First-principles data

Within harmonic transition-state theory on RPBE//rev-vdW-DF2, the reaction Ru(C2H5)Cp(CO)2* → Ru(cyclo[CCHCHCHCH])(C2H5)(CO)2* + H* on Ru(0001) precovered with 7.5 NH per nm² (1.59 nm² cell) (remark: the layer has a lower arrangement that the search missed; may be too fast, as any rise to the separated fragments isn't counted) is found to have a log10 of the probability of reaction per impinging gas molecule at 300 °C, provided the layer does not block it of -22.8.